Task: estimate the harmonic transition-state theory on optB88-vdW//rev-vdW-DF2 result for the H2* → 2H* step on Rh(211) precovered with methylcyclopentadienyl (MeCp) at 2.2 per nm² (supercell area of 1.78 nm²) (remark: the same calculation in rev-vdW-DF2 missed its lab check on clean surfaces' barriers; any barrier to entering the layer is left out; no saddle, as the path falls straight to the products).
Answer: log10 of the reaction probability per collision from the gas (300 °C, if the layer doesn't block it) -0.1